Calculated properties

crystal  symmetry  case  functional  remark  result
rhombohedral Ba2CoGa  R3m  -  HSE  doubtful  mean Fermi velocity 2.567 10⁵ m/s
orthorhombic Y2ScInN4  Cmmm  -3% uniaxial strain along [010], other dimensions held  optB88-vdW  -  calculated band gap 0.7 eV